{"compound": "a-InGaZnO4 at a low density of 5.53 g/cm³", "system": "O atom (bonded to 2 In and 1 Zn; 3.96 Å from the defect) at an O vacancy holding one H (charge -1; as H on metal; the missing O was bonded to 3 In and 1 Zn; nearest metals In at 1.7 Å, Zn at 2.0 Å, In at 2.5 Å, In at 2.7 Å and In at 2.8 Å)", "method": "LAK on r²SCAN geometries", "remark": "such values missed their lab check; a learned potential made the glass; it may ionize in a larger cell; metals trap two of the electrons, and in HSE06 such forms are almost never as stable as charge +1", "quadrupole coupling C_Q of ¹⁷O [MHz]": 4.56}